We ran DD-r2SCAN on Be at the Zr position in monoclinic ZrO2 [P2_1/c] (net spin 0 μB at charge 0 and 1 μB at charge -1, in a metastable form at charge -1) (remark: it has rearranged away from the named sites; the same atoms are lower as another defect; one charge is never the lowest (negative U); one vibration describes it poorly; from an extrapolated curve; such values missed their lab check) and found that its S (q = 0, from the q = -1 geometry) is 31 and its S (q = -1, from the q = 0 geometry) is 97. We ran rev-vdW-DF2//r2SCAN+rVV10 on the reaction Cl* + H* → HCl(g) (recombinative desorption) at the two atoms of one dimer (Si-Cl and Si-H) on otherwise H-passivated 3C-SiC(001)-2×1 (1.52 nm² cell) (remark: r2SCAN+rVV10 missed its lab check on barriers; no saddle was found) and found that its ΔE‡ is 3.63 eV. We ran transition-state theory on r2SCAN+rVV10 on the reaction Si-C + HCl → Si-Cl + H-C of one molecule with one Si-C bond in hydrogenated a-SiC containing 42 atom % H (Si40C44H60 supercell) (at one 1.92 Å bond picked as typical, with the attacked Si bonded to 4 C, and the leaving C to 2 H and 2 Si at angles of 103°, 109° and 120° to the bond) (remark: not checked against measurements; the glass is a bond-switching model; no tunnelling or back reaction) and found that its log10(A/s⁻¹) at 25 °C (ZPE term included in A) is 14.0, its log10(k/s⁻¹) at 400 °C, with the molecule already next to the bond is 10.3, its log₁₀ of the pseudo-first-order rate constant per bond in s⁻¹, in equilibrium with gas at 1 bar and 400 °C is -16.2, its log10(A/s⁻¹) at 400 °C (ZPE term included in A) is 13.5, its log10(k/s⁻¹) at 900 °C, with the molecule already next to the bond is 11.5 and its log₁₀ of the pseudo-first-order rate constant per bond in s⁻¹, in equilibrium with gas at 1 bar and 900 °C is -7.0. We ran r2SCAN ΔSCF on r2SCAN+rVV10 geometries on a surface Zn atom (bonded to 3 O, and to F of the adsorbate; 1.0 Å below the adsorbate-free surface's top heavy atom; Zn-O 1.92 to 1.97 Å, Zn-adsorbate F 1.97 Å) beside the adsorbed product of the step WF5* → WF4* + F* (earlier: WF6 dissociates at its bond to F) on clean wurtzite ZnO(10-10) (coverage 0.75 per nm²) (remark: its lab check passed, but had no case like this; the product may have lower forms) and found that its Zn 2p3/2 binding energy shift relative to the substrate peak is 0.83 eV, its initial-state contribution to the substrate-referenced zinc 2p3/2 binding-energy shift is 0.60 eV and its core-hole screening contribution to the Zn 2p3/2 BE shift relative to the substrate signal is 0.23 eV. We ran r²SCAN on an O atom (bonded to 4 In; 3.54 Å from the defect) at an O vacancy holding one H (charge +1; as H on metal; the missing O was bonded to 4 In; nearest metals In at 2.0 Å, In at 2.3 Å, In at 2.4 Å, In at 2.8 Å and In at 4.0 Å) in amorphous In2O3 (a-In2O3) (remark: not checked against measurements; a learned potential made the glass; without the cell's charged background, about 0.2 eV higher per unit of positive charge; with the core hole its sign may differ) and found that its initial-state contribution to the O 1s binding energy shift from the average over O atoms in the defect-free film is -0.09 eV and its initial-state ΔBE(O 1s) vs. the same atom without the defect is 0.07 eV. We ran PBEsol on HSE06 geometries on Ti at the Hf position paired with Zr at the Hf position in monoclinic HfO2 (charge -2, spin 1, about C1 symmetry, nucleus: Ti with 7 O at 2.14 to 2.34 Å, part of the defect and with the most spin) and found that its N↑ − N↓ in the atom's Voronoi cell is 1.370 electrons. We ran PBEsol + Kubo-Greenwood on randomly placed Cl atoms on Si sites in NiSi [Pnma] (6.2 per 100 lattice sites, or 12% of the Si sites, atoms at rest, averaged over directions) and found that its residual resistivity ρ0 is 136 μΩ-cm and its ρ_res/c (c = defect concentration) is 22 μΩ cm per % of sites. When Al on Sc's site next to Zr on Sc's site in cubic Sc2O3 [Ia-3] (charge 0, C1 symmetry) is calculated with PBEsol at r2SCAN's lattice, the mean Al–O distance (defect Al to 5 O neighbours) is 1.964 Å.